Computed values

monoclinic YSc₂In₂N₅ (C2/m, No. 12), neutral Sc-on-In antisite defect, supercell size: 30 atoms, reference: pure elements
functional: r2SCAN
formation enthalpy: -4.4 eV

trigonal In₂GaTe₂Se (P3m1, No. 156), neutral missing Se atom, supercell size: 24 atoms, reference: pure elements
functional: MACE-MPA-0 (machine-learned potential)
formation enthalpy: 1.3 eV